DFT results

Calculations on the (001) surface of NpSi (Cmcm, orthorhombic) (Si termination above 2 Np) with DFT (r2SCAN) yield a displacement of surface silicon atoms away from the middle of the slab of -0.85 Å.